With r2SCAN+D3(BJ), we obtain for a 2D sheet of WMoSe4 [Cm] (1 ML) an electron affinity of 3.83 eV.

With PBE+D3(BJ), we obtain for Ga2TeSe [P-6m2] a volume per atom of 27.3 Å³/atom.

With SevenNet-l3i5 (machine-learned potential), we obtain for an aluminum-on-mercury substitution (8-fold site) in Li4MgHg2Ge [R3m] (sublattice concentration 1/8) a substitution energy E_sub of 0.31 eV.

Calculations on a zinc-on-indium substitution in indium fluoride (InF3) [R-3c] (sublattice concentration 1/8) with PBEsol yield a substitution energy E_sub of 3.88 eV.

With LDA, we obtain for the FeNiB2 (100) surface [Pmn2_1] (9.2 Å slab) (remark: doubtful) an electron work function of 5.30 eV.

Calculations on the rutile magnesium fluoride (001) surface [P4_2/mnm] (9.3 Å slab) with PBE yield an average nearest-neighbour interatomic distance of 1.940 angstrom, a vertical distance between the film's topmost and bottommost nuclei of 7.806 angstrom and a minimum interatomic distance of 1.892 angstrom.

With HSE03, we obtain for the (11-20) surface plane of lithium aluminum disulfide (LiAlS2) [P3m1] (11.3 Å slab) a theoretical energy band gap of 3.20 eV.

With PBEsol, we obtain for TaNbCN [Pmm2] a DOS within ~0.4 eV of E_F of 0.385 states/eV per atom.

With PBE, we obtain for the (010) surface of PbSiGe2 [Cm] (10.5 Å film) an E_vac − E_VBM of 4.55 eV.

Calculations on a bismuth-on-tin substitution (site 3 of 4) in Sn4S3Se5 [P1] (sublattice concentration 1/8) with rev-vdW-DF2 yield a substitution energy E_sub of 0.93 eV.

Calculations on the Al3P2As (11-20) surface [P3m1] (5.9 Å slab) with PBEsol yield an average nearest-neighbour interatomic distance of 2.363 angstrom, a vertical distance between the film's topmost and bottommost nuclei of 4.518 angstrom and a minimum interatomic distance of 2.325 angstrom.

Calculations on a neutral Mo vacancy in A15 Mo3Si [Pm-3n] (32-atom cell, Si-rich) with PBE yield a formation enthalpy of 1.78 eV.